First-principles data

## aqueous-phase HCl attack cleaving the Nb–N linkage of the NbO(OH)2-NHNbO(OH)2 cluster representing an oxidized niobium nitride surface, with 3 extra waters treated explicitly, 1 mol L⁻¹ preassembled etchant, metal first coordinates the incoming group
PBE0-D3(BJ)/SMD//B3LYP-D4 results
remark: this method missed its lab check; rough, as its top isn't a saddle; the metal has fewer neighbors than in many solids, so may react far more easily than its film; the metal may hold too few waters; ωB97M-V's barriers on metals are below measured ones; forms with a further bridge, which can be much lower, were left out
Gibbs energy of activation at 25 °C taken as the largest increase from the reactants or any preceding minimum: 24.8 kJ mol⁻¹
log10 k (Eyring, per bond, k in s⁻¹, 25 °C, 1 M preassociated etchant): 8.5

## O interstitial in amorphous In-Ga-Zn-O (In:Ga:Zn = 10:1:1), site that forms a peroxide in charge state 0, with one O bonded to Zn at 2.10 Å and In at 2.28 Å and the other to In at 2.18, 2.19 and 2.37 Å, EF at the CBM, relative to ½O2
DD-PBE0 results
remark: a learned potential made the glass; not checked against measurements, and a related check on crystals missed; one site in one model
energy required to form the defect in charge state 0: 1.06 eV

## the gas-phase reaction ZnMe(NEtMe) → ZnMe(NHMe) + C2H4
r2SCAN-D4//PBE0-D3(BJ) results
remark: not checked against measurements
heat of reaction at 298 K (ΔH, negative if exothermic): 90.3 kJ mol⁻¹

## interstitial H2 in an amorphous In–Ga–Zn oxide with atomic ratio In:Ga:Zn = 1:1:4, Fermi level at the CBM, referenced to gas-phase H2
HSE06 (relaxed in HSE06) results
remark: a learned potential made the glass; not checked against measurements
standard deviation of the formation energy across sites next to voids where H2 remains intact (q = 0): 0.14 eV

## Si(001)-(2×1):H surface, apart from the reacting sites, reaction SiH3* → SiH* + H2(g) (elimination from an adsorbed fragment; the group's H leaves with one of its own H atoms) at the two atoms of one dimer (Ge-SiH3 and Ge-H), slab model with a 2.36 nm² lateral cell
RPBE//r2SCAN+rVV10 results
remark: not checked against measurements; other bonds change too
reverse reaction barrier relative to the adsorbed product state: 0.29 eV

## Al2Lu [Fd-3m, no. 227], lutetium vacancy (V_Lu)
DFT (r2SCAN) results
remark: not checked against measurements
migration volume: 3.9 Å³
Vineyard attempt frequency: 1.5 THz
magnitude of the imaginary frequency at the saddle point: 1.5 THz

## SiOCH model surface of methylated a-SiO2 (2.8 Si-CH3/nm², 1.4 OH/nm²), BCl3 adsorbed, 1.45 nm² of surface per supercell
transition-state theory on r2SCAN+rVV10 results
remark: not checked against measurements; one patch of a glass that a learned potential made; the slab may have a lower form
log10 of the first-order rate constant for molecular desorption in s⁻¹ at 150 °C: 12.8

## trigonal Te [P3121], Se on Te's site, with the pure elements as reservoirs
rev-vdW-DF2 with HSE06 band edges results
remark: an unsure finite-size correction; not checked against measurements
defect formation energy at mid-gap: 0.04 eV
lowest-formation-energy charge state at midgap: 0.00 e

## Al(CH2CHCH2)(CH3)2 adsorbed on Al/Ir-terminated IrAl(110)
optB88-vdW//rev-vdW-DF2 results
remark: the same calculation in rev-vdW-DF2 missed its lab check; some starts fell apart, so it may be short-lived
ΔE_ads (negative for stable adsorption): -2.64 eV
E_form (ref. Al(s), CH4(g), H2(g)): 1.75 eV

## pair of neutral Xe and W atoms in vacuum, lowest state found, head-on (180° c.m. scattering), c.m. energies
scalar-relativistic CCSD(T) results
remark: not checked against measurements; lacks spin-orbit coupling, which matters here
distance of closest approach r0 at E = 1 eV: 2.484 Å
distance of closest approach r0 at E = 10 eV: 1.882 Å
distance of closest approach r0 at E = 30 eV: 1.603 Å
distance of closest approach r0 at E = 100 eV: 1.291 Å

## gaseous SiH2(OMe)2, name: dimethoxysilane
ωB97M-V without VV10//ωB97X-D3(BJ) results
remark: not checked against measurements
orientationally averaged static electronic polarizability: 8.86 Å³

## initially bare anatase TiO2(101), after replacing 0.9 O per nm² by S, periodic surface cell, 1.16 nm² in area
r2SCAN+rVV10 results
mean atoms-in-molecules (AIM) charge by Bader partitioning for added S with Ti coordination number 2: -0.86 e
mean S-Ti bond length for added S bonded to 2 Ti: 2.311 Å